DFT results

Crystal; Space group; System; Method; Lowest optical phonon at the zone centre (negative if imaginary) [cm⁻¹]
MgZn3Se3Te; P3m1; +1% biaxial strain in the (11-20) plane; DFT-HSE06; 40.53